Calculated properties

According to DFT (r2SCAN), dibarium silicate (P2$_{1}$/m) has an E$_{f}$ of -3.19 eV per atom. When Ba2SiO4 (Pnma) is measured, the formation enthalpy is -2287.8 kJ/mol, or -3.3874 eV/atom (298 K).

According to DFT (r2SCAN), NdMn2 (Ama2) has an average Bader volume per Nd atom of 22.4 Å3 and an average Bader volume per Mn atom of 20.8 Å3.

According to r2SCAN+U, CrMgO$_{3}$ (Pnma) has an average Bader volume per Mg atom of 4.7 Å3, an average Bader volume per Cr atom of 6.7 Å3 and an average Bader volume per O atom of 11.6 Å3.

At the DFT (r2SCAN) level, In$_{6}$PdRh$_{5}$ (Cmmm) shows a width of the hyperbolic frequency range of 0.00 eV and an interband ε$_{2}$ averaged over 800–2500 nm of 19.

At the DFT (r2SCAN) level, Cu8Au4Ge (Pmm2) shows a n(Ge 4p) per atom summed over filled states of 3.1 and a Ge 4p-band center vs. E$_{F}$ (occupied states) of -3.30 eV.

According to r2SCAN+rVV10, TiVS4 (C2/m) has a Ti 3d partial density of states at the Fermi level per eV per Ti atom of 0.18, a V 3d partial density of states at the Fermi level per eV per V atom of 0.92 and a S 3p partial density of states at the Fermi level per eV per S atom of 0.16.

At the DFT (r2SCAN) level, C$_{8}$H$_{2}$O$_{4}$F$_{4}$·2H$_{2}$O (P2$_{1}$/c) shows an electronic band gap at the r2SCAN level without SOC of 3.14 eV.

At the hybrid DFT (HSE06) level, C$_{4}$H$_{6}$N$_{14}$Ni (P$\bar{1}$) shows a calculated minimum direct band gap of 4.42 eV.

According to DFT (r2SCAN), Bi$_{2}$SrF$_{8}$ (C2/m) (remark: elastically unstable) has an elastic modulus c$_{11}$ of 156 GPa, an elastic modulus c$_{12}$ of 51.0 GPa, an elastic modulus c$_{13}$ of 34.0 GPa, an elastic modulus c$_{22}$ of 155 GPa, an elastic modulus c$_{23}$ of 50.9 GPa and an elastic modulus c$_{33}$ of 128 GPa.

At the DFT (r2SCAN) level, TaLa$_{5}$N$_{6}$ (C2/m) shows a K$_{0}$ of 147 GPa.

According to DFT (r2SCAN), Ti$_{8}$GeSb$_{2}$ (C2/m) has an E$_{f}$ of -0.42 eV per atom.

According to r2SCAN+rVV10, In$_{2}$Eu$_{3}$P$_{4}$ (Pnnm) has a Eu 5d partial density of states at the Fermi level per eV per Eu atom of 0.077, a Eu 4f partial density of states at the Fermi level per eV per Eu atom of 0.23, an In 5s partial density of states at the Fermi level per eV per In atom of 0.026, an In 5p partial density of states at the Fermi level per eV per In atom of 0.019 and a P 3p partial density of states at the Fermi level per eV per P atom of 0.046.

According to r2SCAN + spin-orbit coupling, In$_{6}$CdCl$_{8}$ (R$\bar{3}$) has a valence-band spin splitting of 0.00 meV, a coefficient α of the SOC-induced valence-band spin splitting of 0.00 eV Å, a spin-splitting energy ΔE (CB) of 0.00 meV and a linear spin-splitting coefficient of the conduction band of 0.00 eV Å.

At the DFT (r2SCAN) level, Al$_{3}$Rh$_{4}$Y (R$\bar{3}$m) shows a minimum rhodium–aluminum bond distance d$_{min}$ of 2.49 Å and a minimum yttrium–rhodium bond distance d$_{min}$ of 2.77 Å.

According to r2SCAN+U, Rh$_{3}$FeLi$_{2}$O$_{8}$ (R$\bar{3}$m) has a volume-normalised absorption cross-section of a small spherical particle in water over 400–700 nm of 3.5 μm²/μm³ and a volume-normalised absorption cross-section of a small spherical particle in water over 700–1350 nm of 6.9 μm²/μm³.

According to DFT (r2SCAN), Ti2TaCo (P4/mmm) has a ħω_p (intraband, unscreened) of 4.20 eV, a smallest principal Drude plasma energy ħω_p of 3.06 eV, a lowest plasmon frequency of 18.61 eV, a LSPR quality factor −ε′/ε″ (λ = 633 nm) of 0.02, an α$_{s}$ (opaque sample) of 40 % and a VLT (10 nm film) of 21 %.

At the r2SCAN+U+rVV10 level, ordered NiI$_{0.5}$Br$_{1.5}$ (P$\bar{3}$m1) shows a hole effective mass m$_{h}$* in the (001) plane of 1.0 m₀.

At the r2SCAN+rVV10 level, Sn$_{2}$AuAgTe$_{4}$ (P2/m) shows an Ag 4d partial density of states at the Fermi level per eV per Ag atom of 0.070, an Au 5d partial density of states at the Fermi level per eV per Au atom of 0.22, a Sn 5s partial density of states at the Fermi level per eV per Sn atom of 0.14, a Sn 5p partial density of states at the Fermi level per eV per Sn atom of 0.12, a Te 5s partial density of states at the Fermi level per eV per Te atom of 0.017 and a Te 5p partial density of states at the Fermi level per eV per Te atom of 0.38.

According to r2SCAN+rVV10, C$_{17}$H$_{19}$NO$_{2}$ (P$\bar{1}$) has an E$_{f}$ of -0.12 eV per atom.

According to DFT (r2SCAN), GaY$_{3}$O (Cmcm) has an elastic modulus c$_{11}$ of 146 GPa, an elastic modulus c$_{12}$ of 50.5 GPa, an elastic modulus c$_{13}$ of 54.9 GPa, an elastic modulus c$_{22}$ of 141 GPa, an elastic modulus c$_{23}$ of 54.0 GPa and an elastic modulus c$_{33}$ of 166 GPa.

According to r2SCAN+rVV10, Sb$_{3}$Te$_{2}$S$_{2}$ (C2/m) has a reflectivity for light of wavelength 450 nm of 61 %, a reflectivity for light of wavelength 550 nm of 54 %, a reflectivity for light of wavelength 633 nm of 59 % and a reflectivity for light of wavelength 650 nm of 59 %.

According to r2SCAN+U+rVV10, LiTiCl4 (P2/m) has an energy above the hull (EAH) of 0.0 meV per atom and a density of 2.53 g cm⁻³.

According to DFT (r2SCAN), Zn$_{2}$Zr$_{2}$Y (Cmcm) has a n(Y 4d) per atom summed over filled states of 2.5, an Y 4d-band center vs. E$_{F}$ (occupied states) of -1.82 eV, a n(Zr 4d) per atom summed over filled states of 3.3, a Zr 4d-band center vs. E$_{F}$ (occupied states) of -1.44 eV, a n(Zn 3d) per atom summed over filled states of 9.9 and a Zn 3d-band center vs. E$_{F}$ (occupied states) of -7.28 eV.

At the r2SCAN+rVV10 level, cotunnite-type barium chlorobromide shows a modulus of rigidity of 7.2 GPa, an elastic modulus (E) of 19.5 GPa, a negative ratio of transverse to axial strain of 0.35, a density of 4.33 g cm⁻³, a bulk modulus under hydrostatic loading of 21.6 GPa and a universal anisotropy of 3.3. In the lab, BaBrCl (Pnma) shows a density of 4.5 g/cm³ (Eu-doped).